Within GGA-PBEsol, the (11-20) surface of GaN (R-3m) (4.7 Å film) is found to have a WF of 4.32 eV. In the lab, GaN (P63mc) shows a work function of 4.1 eV. The (11-20) surface of MgIn2TiN4 (P-6m2) (8.8 Å film) was studied in GGA-PBEsol, where its EA equals 4.05 eV. Within LAK, β-LiGaO2 (remark: doubtful: it includes the strain energy of another functional's geometry) is found to have a formation enthalpy of -2.32 eV/atom. Within HSE, the (010) surface of ordered In0.75Ga0.25N (Cm) (8.7 Å film) is found to have an EA of 4.54 eV. Within r²SCAN, MgZn2-type HfAl2 (remark: doubtful: the average over energy may be far from the value at the Fermi level itself, and can even change the other way) is found to have a DOS within ~0.4 eV of EF of 0.314 states/eV per atom. The (101) surface of LaRu2P2 (I4/mmm) (3.8 Å film) was studied in r²SCAN (remark: doubtful: it includes the strain energy of another functional's geometry), where its γ_surf equals 1.66 J m⁻². Within RPBE, La incorporated on the Ta sublattice in a sheet of TaWS4 (1 in 6) is found to have a DOS within ~0.4 eV of EF of 0.359 states/eV per atom. The (100) surface of TiPtGe2 (Pmn2_1) (5.5 Å film) was studied in r²SCAN, where its DOS within ~0.2 eV of EF equals 0.546 states/eV per atom. Within PBE+D3(BJ), CdGeI4 (Pm) is found to have a unit-cell parameter a of 7.296 Å, a unit-cell edge length b of 4.235 Å, a cell parameter along the c axis of 20.59 Å, a crystal density of 5.422 g/cm3, a ⟨dNN⟩ of 3.001 Å and a cell angle beta (conventional cell) of 90.08 degrees. The (11-20) surface of In2AlP2Sb (P-3m1) (5.7 Å film) was studied in PET-MAD-S 1.6 (machine-learned potential), where its γ_surf equals 0.61 J m⁻². Within GGA-PBEsol, In incorporated on the Ge sublattice (site 1 of 2) in Ge2SiN4 (Cc) (1 in 8) (remark: doubtful: it includes the strain energy of another functional's geometry) is found to have a substitution energy E_sub of 1.93 eV. The (11-20) surface of ordered SnS0.5Te0.5 (R-3m) (6.4 Å film) was studied in GGA-PBEsol, where its WF equals 4.34 eV. The (010) surface of Mo4Ag (Fmmm) (8.8 Å film) was studied in LDA, where its WF equals 4.95 eV. Within GGA-PBEsol, a neutral B interstitial in Nb3In (Pm-3n) (32-atom cell) is found to have a largest host-atom relaxation distance of 0.280 Å. The (11-20) surface of alpha-GeTe (R3m) (6.3 Å film) was studied in r²SCAN, where its IP equals 5.11 eV. The (010) surface of o-ZrRuP (5.8 Å film) was studied in r²SCAN, where its WF equals 4.02 eV. Within GGA-PBEsol, the (110) surface of Hf2RuNi (P4/mmm) (6.8 Å film) (remark: doubtful: it includes the strain energy of another functional's geometry) is found to have a γ_surf of 2.22 J m⁻². N incorporated on the O sublattice (next to 2 Ca and 2 Zn) in CaZn3O4 (Amm2) (12.5% N) was studied in r²SCAN, where its unit-cell parameter a equals 3.348 Å, its unit-cell edge length b equals 7.905 Å, its cell parameter along the c axis equals 8.400 Å, its doped-site bond distance d_avg, averaged over the 4 nearest neighbours equals 2.065 Å and its relative change in mean atomic volume equals 1.373 %. The (010) surface of MnFeCo2 (Imm2) (6.0 Å film) was studied in MACE-MPA-0 (machine-learned potential), where its γ_surf equals 2.19 J m⁻². Neutral antisite Co on the Si sublattice (next to 3 Co, 1 Ni and 6 Si) in CoNiSi4 (C2/m) (36-atom cell, from the pure elements) was studied in PET-OMat-S (machine-learned potential), where its defect formation energy equals 0.91 eV. Within GGA-PBEsol, the (100) surface of KLi2PS4 (I-42m) (9.8 Å film) is found to have an EA of 3.07 eV. The (100) surface of In2O3 (Pbcn) (11.9 Å film) was studied in PET-OMat-S (machine-learned potential), where its γ_surf equals 1.00 J m⁻². Within GGA-PBE, a (001)-oriented film of Ti (about 12 Å thick, with Fe for the outermost Ti) is found to have a net magnetization of 0.67 μ_B/atom. The (0001) surface of α-quartz-type BeF2 (10.6 Å film) was studied in PBE+D3, where its IP equals 9.69 eV.